First-principles data

Crystal & Space group & Theory & Formation energy from the elements [eV/atom] \\
\hline
Ho9CSb5O4 & P4/n & r2SCAN & -2.19 \\
scandium aluminum germanide (Sc3AlGe2) & Immm & r2SCAN & -0.80 \\
palladium silver arsenide (Pd5AgAs2) & Immm & r2SCAN & -0.27 \\
cesium potassium magnesium hydride (Cs2KMg2H7) & I4/mmm & r2SCAN & -0.33 \\
LiMnIrO6 & C2 & r2SCAN & -1.27 \\
C13H14N6O2 & P-1 & r2SCAN+rVV10 & -0.10 \\
Rb2NaEuBr6 & Fm-3m & r2SCAN+rVV10 & -1.89 \\
Y3Zn & Immm & r2SCAN & -0.16 \\
Ra2ScPuO6 & Fm-3m & r2SCAN+U & -3.35 \\
C4H20I8N2O4Sb2 & P21/c & r2SCAN+rVV10 & -0.53 \\
Na2GeOsO6 & P1 & r2SCAN & -1.60 \\
europium gold germanide (EuAu2Ge2) & I4/mmm & r2SCAN & -0.54 \\
potassium radium americium oxide (K2RaAm2O7) & I4/mmm & r2SCAN & -2.52 \\
molybdenum aluminum germanide (Mo3Al4Ge2) & C2 & r2SCAN & -0.25 \\
C16H8I2N2O2 & P21/c & r2SCAN+rVV10 & -0.04 \\
Tl3SbO7 & Cmcm & r2SCAN & -1.03 \\
lithium copper indium fluoride (Li2CuInF8) & Cmmm & r2SCAN & -2.54 \\
Ba-Rh-Ga compound BaRh2Ga5 & Immm & r2SCAN & -0.60 \\
platinum boride (Pt4B) & R-3m & r2SCAN & -0.17 \\
C10H3Br2Cl2IN2 & P1 & r2SCAN+rVV10 & 0.10 \\
barium magnesium manganese fluoride (BaMgMnF7) & P21/c & r2SCAN+U & -3.56 \\
SnLa4SbN & Cmcm & r2SCAN+rVV10 & -1.21 \\
hafnium niobium nitride (Hf3NbN) & Pm-3m & r2SCAN & -0.77 \\
rubidium cerium protactinium sulfide (Rb4CePa3S12) & Im-3m & r2SCAN+rVV10 & -1.74 \\
Pd3NiTi2ZrAs4 & Pm & r2SCAN & -0.79 \\
barium silver sulfide (BaAgS5) & C2/c & r2SCAN+rVV10 & -0.68 \\
Na4KGeAs3 & Pnma & r2SCAN+rVV10 & -0.54 \\
Mg2Rh5Ge & Pbam & r2SCAN & -0.42 \\
La2ZnIn3 & Pmm2 & r2SCAN & -0.61 \\
Ba-Sn compound Ba3Sn5 & Cmcm & r2SCAN & -0.72 \\
silver copper bromide (Ag2CuBr3) & P3m1 & r2SCAN+rVV10 & -0.33 \\
Ti-Co-In compound TiCoIn & P-62m & r2SCAN & -0.15 \\